a-In–Ga–Zn–O with cation ratio In:Ga:Zn = 2:1:3, Zn atom (bonded to 5 O; 3.49 Å from the defect) at interstitial H (charge -1; as H on metal; nearest metals Ga at 1.6 Å, Ga at 2.0 Å, Zn at 2.6 Å, Zn at 3.1 Å and In at 3.3 Å) | DFT (r2SCAN) (remark: such values missed their lab check; a learned potential made the glass; usually not the lowest form at this charge; the sign means little, as η is near 1) | ⁶⁷Zn quadrupolar coupling constant C_Q -14.8 MHz | electric field gradient asymmetry parameter 0.99